Simulation summary

B20 AlPd by DFT-r2SCAN => density of states N(E) averaged over approximately E$_{F}$ ± 0.2 eV 0.233 states/eV per atom
AlB2-type yttrium diboride (space group P6/mmm, No. 191) by DFT-PBEsol => density of states N(E) averaged over approximately E$_{F}$ ± 0.2 eV 0.331 states/eV per atom, mean Fermi speed 5.999 10⁵ m/s, Voigt–Reuss–Hill shear modulus 161.2 GPa, isotropic Young's modulus in the Voigt–Reuss–Hill (VRH) scheme 369.0 GPa, single-crystal elastic constant C11 382.6 GPa, single-crystal elastic constant C12 47.74 GPa